DFT results

Within optB88-vdW//r2SCAN+rVV10, the reaction Hf(NMe2)4 → C8H23HfN4* + H* (by C-H scission; Hf(NMe2)4 = tetrakis(dimethylamido)hafnium) at a full inhibitor layer of (dimethylamino)dimethyl(octyl)silane (bound by SiMe2(nOct)(NMe2) → SiC11H26N* + CH3*; 1.3 per nm²), less one molecule per cell, on bare W(110) (1.48 nm² cell) (remark: not checked against measurements) is found to have a transition-state energy (relative to the separated reactants) of -0.70 eV, an activation barrier (from the adsorbed state) of 0.63 eV, a shift of the transition-state energy by the inhibitor (inhibited less uninhibited surface, each at its best site) of 2.23 eV and a reaction energy (from the separated reactants to the adsorbed products) of -2.45 eV. Within optB88-vdW//r2SCAN+rVV10, the reaction C2H5S* → C2H5* + S* at a full inhibitor layer of diethyl sulfide (bound by Et2S → C2H5S* + C2H5*; 2.5 per nm²) on clean Ru(0001) (1.57 nm² cell) (remark: r2SCAN+rVV10 missed its lab check on layers' densities and losses) is found to have an activation barrier of 0.51 eV. The reaction Ru(cymene)(chd) → Ru(cymene)* + chd* (Ru(cymene)(chd) = (1,3-cyclohexadiene)(p-cymene)ruthenium) on clean Mo(110) (1.12 nm² cell, gas at 10 Pa) was studied in transition-state theory on optB88-vdW//r2SCAN+rVV10 (remark: r2SCAN+rVV10 missed its lab check on sticking probabilities; a higher saddle may lie on the way; crowded by its periodic images; the adsorbed molecule has a nearly broken bond; the product can fall back, so it assumes a further step that takes 1 s; with estimated vibrations), where its log10 of the net rate per site in s⁻¹, ignoring competing reactions (150 °C) equals -12.0, its log10 of the net rate per site in s⁻¹, ignoring competing reactions (250 °C) equals -7.3, its log10 of the net rate per site in s⁻¹, ignoring competing reactions (350 °C) equals -4.4 and its log10 of the net rate per site in s⁻¹, ignoring competing reactions (450 °C) equals -3.6. Within rev-vdW-DF2//r2SCAN+rVV10, the reaction MoCl5 → MoCl4* + Cl* at a full inhibitor layer of butanethiol (bound by BuSH → C4H9S* + ½ H2; 5.6 per nm²), less one molecule per cell, on clean Cu(110) (1.08 nm² cell) (remark: not checked against measurements; the inhibitors move aside, over an unknown barrier) is found to have a reaction energy (from the separated reactants to the adsorbed products) of -2.31 eV. The reaction O-H* + MoCl5 → O-MoCl4* + HCl (with that O pulled off the surface) on OH-covered m-HfO₂(-111) (terminal hydroxyls: 2.3 nm⁻², bridging hydroxyls: 2.3 nm⁻²) (1.31 nm² cell, gas at 10 Pa) was studied in transition-state theory on r2SCAN+rVV10 (remark: this method missed its lab check on sticking probabilities; a lower path may exist; includes a rearrangement of the surface; other bonds change too; with estimated vibrations), where its Arrhenius activation energy of the reaction from the adsorbed state (250 °C) equals 1.17 eV, its log10 of the prefactor of the reaction from the adsorbed state in s⁻¹ (250 °C) equals 13.0 and its log10 of the rate constant of the reaction from the adsorbed state in s⁻¹ (250 °C) equals 1.8. Within r2SCAN+rVV10, H2 adsorbed on amorphous TiO2 with 4.1 OH per nm², carrying the product of O-H* + Ru(chd)(CO)3 → O-Ru(CO)3(chd·H)* (1.46 nm² cell) (remark: one patch of a glass that a learned potential made) is found to have a shortest distance from the molecule's H to the surface's Ti of 2.57 Å and a net Bader charge of the adsorbed molecule of 0.01 e. The reaction MoCl5 → MoCl4* + Cl* at a full inhibitor layer of diethyl disulfide (bound by Et2S2 → 2 C2H5S*; 2.8 per nm²) on clean TiN(100) surface (1.78 nm² cell, gas at 10 Pa) was studied in transition-state theory on optB88-vdW//r2SCAN+rVV10 (remark: not checked against measurements; from a constrained structure, not a true saddle; its electronic state is in doubt; other bonds change too; the adsorbed precursor is ionized, so this holds only at about one per cell; the product can fall back, so it assumes a further step that takes 1 s; the top may be a constrained point on the way into the layer; with estimated vibrations), where its log10 of the net rate per site in s⁻¹, ignoring competing reactions (250 °C) equals 0.5, its log10 of the net rate per site in s⁻¹, ignoring competing reactions (400 °C) equals -2.8 and its log10 of the net rate per site in s⁻¹, ignoring competing reactions (550 °C) equals -5.0. Within rev-vdW-DF2//r2SCAN+rVV10, the reaction Co(C5H5)* + H2 → CoH(C5H5)* + H* (with that H on an atom that held the fragment) on a-SiO₂/O-Co(C₅H₅)* with 4.1 OH nm⁻², formed via O-H* + CoCp2 → O-Co(C₅H₅)* + CpH (1.45 nm² cell) (remark: not checked against measurements; one patch of a glass that a learned potential made; the precursor's own reaction is doubtful; the slab has a lower form) is found to have a reaction energy (from the separated reactants to the adsorbed products) of -0.10 eV. Within transition-state theory on r2SCAN+rVV10, the reaction Co(C5H5)* + H2 → CoH(C5H5)* + H* (with that H on an atom that held the fragment) on amorphous Si3N4 with 4.3 NH2 and 4.3 NH per nm², carrying the product of N-H* + CoCp2 → N-Co(C5H5)* + CpH (1.16 nm² cell, gas at 10 Pa) (remark: not checked against measurements; a bond of the adsorbed molecule is much longer than in the gas; includes a rearrangement of the surface; its edge-sharing tetrahedra may be unusually reactive; one patch of a glass that a learned potential made; the precursor's own reaction is doubtful; the reference surface relaxed to a lower form; the slab has a lower form) is found to have a Arrhenius activation energy of the reaction from the adsorbed state (250 °C) of 0.72 eV, a log10 of the prefactor of the reaction from the adsorbed state in s⁻¹ (250 °C) of 13.3, a log10 of the rate constant of the reaction from the adsorbed state in s⁻¹ (250 °C) of 6.4 and a log10 of the forward rate per site in s⁻¹, ignoring the reverse reaction (250 °C) of -1.4. Within transition-state theory on rev-vdW-DF2//r2SCAN+rVV10, bis(ethylcyclopentadienyl)ruthenium adsorbed on a full inhibitor layer of bis(dimethylamino)dimethylsilane (bound by SiMe2(NMe2)2 + H* → SiC4H12N* + C2H7N; 1.9 per nm²), less one molecule per cell, on amorphous-like RuO₂ layer on Ru(0001) with 3.8 surface OH per nm² (modelling Ru's native oxide) (1.57 nm² cell, gas at 10 Pa) (remark: not checked against measurements; its electronic state is in doubt; one patch of a glass that a learned potential made; with estimated vibrations) is found to have a log10 of the equilibrium fractional coverage by the intact molecule, ignoring reactions (250 °C) of -7.1. Within r2SCAN+rVV10, the reaction [C6H6N]* + InMe3 → Me* + [C6H6N]InMe2 (InMe3 = trimethylindium) at a full inhibitor layer of aniline (bound by aniline + OH* → C6H6N* + H2O; 4.5 per nm²) on amorphous Al₂O₃ with 7.2 OH/nm² (1.11 nm² cell) (remark: one patch of a glass that a learned potential made; the slab has a lower form) is found to have a Bader charge of the reacting Al atom at the transition state of 2.59 e, a Bader charge of the reacting N atom at the transition state of -1.49 e, a Bader charge of the reacting In atom at the transition state of 1.40 e and a Bader charge of the reacting C atom at the transition state of -0.62 e. Within transition-state theory on optB88-vdW//r2SCAN+rVV10, H2 adsorbed on a full inhibitor layer of aniline (bound by aniline + OH* → C6H6N* + H2O; 2.7 per nm²) on amorphous MoO3 with 4.1 OH per nm² (a model of molybdenum's native oxide) (1.46 nm² cell, gas at 10 Pa) (remark: r2SCAN+rVV10 missed its lab check on layers' densities and losses; one patch of a glass that a learned potential made) is found to have a log10 of the equilibrium fractional coverage by the intact molecule, ignoring reactions (250 °C) of -6.9. Within r2SCAN+rVV10, a full inhibitor layer of bis(dimethylamino)dimethylsilane (bound by SiMe2(NMe2)2 + H* → SiC4H12N* + C2H7N) on wurtzite-structure (B4) CoO(0001) with 5.7 bridging OH per nm², standing in for the native oxide of cobalt (1.40 nm² cell, 2.8 molecules per nm²) (remark: this form may be reached only by further steps) is found to have a diameter of the widest opening once the most weakly held molecule is removed of 3.9 Å, a fraction of the surface covered by the molecules' van der Waals spheres of 0.99, a diameter of the widest opening of 0.4 Å and a mean height of the molecules' top atoms above the surface of 4.3 Å. MoF6 adsorbed on θ-TaN(0001) bearing a full NH overlayer in the N sites of the following layer (0.89 nm² cell) was studied in optB88-vdW//r2SCAN+rVV10 (remark: not checked against measurements; includes a rearrangement of the surface; its electronic state is in doubt), where its molecular adsorption energy (negative if bound) equals -1.46 eV. Within r2SCAN+rVV10, the reaction Mo(CO)2(NO)* + H2 → MoH(CO)2(NO)* + H* (with that H on an atom that held the fragment) on amorphous WO3 with 4.1 OH per nm² (a model of tungsten's native oxide), carrying the product of O-H* + Mo(MeCp)(CO)2(NO) → O-Mo(CO)2(NO)* + MeCpH (1.46 nm² cell) (remark: not checked against measurements; a lower path may exist; includes a rearrangement of the surface; one patch of a glass that a learned potential made; the path was followed in a higher electronic state; the precursor's own reaction is doubtful) is found to have an activation barrier (from the adsorbed state) of 1.53 eV. Mo(CO)6 adsorbed on H-terminated Co(0001) with one H atom in every fcc hollow (0.84 nm² cell, gas at 10 Pa) was studied in transition-state theory on r2SCAN+rVV10 (remark: not checked against measurements; another reaction may be faster), where its log10 of the equilibrium fractional coverage by the intact molecule, ignoring reactions (250 °C) equals -8.9. H2 adsorbed on Cu2O(100) with 5.6 bridging OH per nm² (a model of copper's native oxide), carrying the product of Mo(cht)(CO)3 → Mo(cht)(CO)2* + CO (1.43 nm² cell) was studied in rev-vdW-DF2//r2SCAN+rVV10 (remark: not checked against measurements; the reference surface relaxed to a lower form), where its molecular adsorption energy (negative if bound) equals -0.09 eV. Within transition-state theory on optB88-vdW//r2SCAN+rVV10, the reaction PH2(tBu) → PH2* + tBu* (opening one of the surface's Si-Ge bonds; PH2(tBu) = (tert-butyl)phosphine) on H-covered Si₀.₅Ge₀.₅(100)-(2×1) in which both atoms of every dimer carry one H each (1.22 nm² cell, gas at 10 Pa) (remark: r2SCAN+rVV10 missed its lab check on sticking probabilities; a lower path may exist; one random arrangement of the alloy; with estimated vibrations) is found to have a log10 of the rate constant of the reaction from the adsorbed state in s⁻¹ (250 °C) of -7.4. The reaction Ru(dmbd)(CO)3 → Ru(dmbd)(CO)2* + CO (Ru(dmbd)(CO)3 = tricarbonyl(2,3-dimethylbutadiene)ruthenium) on dimerized Si(100)-(2×1) slab bearing one OH per dimer along one side of the row and one H per dimer along the other (1.18 nm² cell, gas at 10 Pa) was studied in transition-state theory on rev-vdW-DF2//r2SCAN+rVV10 (remark: not checked against measurements; with estimated vibrations), where its Arrhenius activation energy of desorption of the gaseous product (250 °C) equals 0.06 eV and its log10 of the rate constant of desorption of the gaseous product in s⁻¹ (250 °C) equals 12.8.